Simulation summary

In₄AgLa₅ in P4/mmm, No. 123, (110) slab, t_film = 5.2 Å by r2SCAN+SOC (remark: doubtful: it includes the strain energy of another functional's geometry) => specific surface energy 0.75 J m⁻²
Al4PAs2Sb in I-42m, (100) surface, 5.7 Å film by PBEsol+D3(BJ) (remark: doubtful: it includes the strain energy of another functional's geometry) => specific surface energy 0.71 J m⁻²
SrMg2Y in P4/mmm, (110) surface, 5.6 Å film by optB88-vdW (remark: doubtful: it includes the strain energy of another functional's geometry) => specific surface energy 0.81 J m⁻²
Ga₂InB₂Sb₅ in R3m, No. 160, (11-20) slab, t_film = 8.2 Å by MACE-MPA-0 (machine-learned potential) => specific surface energy 0.26 J m⁻²
Cu₂AgNi in R3m, No. 160, (11-20) slab, t_film = 6.6 Å by HSE06 (remark: doubtful: it includes the strain energy of another functional's geometry) => specific surface energy 1.01 J m⁻²
NbCoGe₂ in P4/nmm, No. 129, (101) slab, t_film = 13.5 Å by BEEF-vdW (remark: doubtful: it includes the strain energy of another functional's geometry) => specific surface energy 1.63 J m⁻²
HfCo2B2 in I4/mmm, (100) surface, 3.4 Å film by HSE06 (remark: doubtful: it includes the strain energy of another functional's geometry) => specific surface energy 3.49 J m⁻²
Ir₅Ti₄Sc in P4/mmm, No. 123, (110) slab, t_film = 6.2 Å by GGA-PBEsol => specific surface energy 2.34 J m⁻²
Hf2TaGe2 in P4/mbm, (100) surface, 10.3 Å film by GGA-PBEsol => specific surface energy 2.57 J m⁻²
AlZn₄Pd₅ in P4/mmm, No. 123, (101) slab, t_film = 9.0 Å by r2SCAN+SOC (remark: doubtful: it includes the strain energy of another functional's geometry) => specific surface energy 1.69 J m⁻²
trigonal tellurium, (0001) slab, t_film = 4.0 Å by GGA-PBEsol => specific surface energy 0.62 J m⁻²
Al₅CuCo₂Ru₂ in P4/mmm, No. 123, (110) slab, t_film = 6.3 Å by MACE-MPA-0 (machine-learned potential) => specific surface energy 1.89 J m⁻²
CuMg₃Sr in P2₁/m, No. 11, (001) slab, t_film = 13.7 Å by GGA-PBEsol => specific surface energy 0.72 J m⁻²
Zn₃S₂Te in P6₃mc, No. 186, (10-10) slab, t_film = 6.8 Å by HSE06 => specific surface energy 0.54 J m⁻²
RhRuSrSi₂ in I-4m2, No. 119, (100) slab, t_film = 4.2 Å by r²SCAN => specific surface energy 1.76 J m⁻²
Al₅ScN₆ in P31m, No. 157, (10-10) slab, t_film = 4.8 Å by r²SCAN => specific surface energy 2.46 J m⁻²
Ti2WNi in P4/mmm, (110) surface, 10.9 Å film by GGA-PBEsol => specific surface energy 2.51 J m⁻²
Zn₂Sr₅ in C2/c, No. 15, (100) slab, t_film = 9.1 Å by PET-OMat-S (machine-learned potential) => specific surface energy 0.26 J m⁻²
CaCs₂ClI₃ in Immm, No. 71, (010) slab, t_film = 6.0 Å by HSE06 => specific surface energy 0.10 J m⁻²
Hf2Au3 in P4/nmm, (100) surface, 7.0 Å film by GGA-PBEsol => specific surface energy 2.12 J m⁻²
RuRh4Al5 in P4/mmm, (101) surface, 11.7 Å film by r2SCAN+SOC (remark: doubtful: it includes the strain energy of another functional's geometry) => specific surface energy 2.88 J m⁻²
HC₂N₃ in Cmc2₁, No. 36, (110) slab, t_film = 3.9 Å by GGA-PBEsol => specific surface energy 0.43 J m⁻²
ordered Mg₀.₅Hg₀.₅O in C2/c, No. 15, (001) slab, t_film = 10.7 Å by LDA (remark: doubtful: it includes the strain energy of another functional's geometry) => specific surface energy 0.52 J m⁻²
V3W2Mo3 in Immm, (100) surface, 4.6 Å film by AM05 (remark: doubtful: it includes the strain energy of another functional's geometry) => specific surface energy 3.83 J m⁻²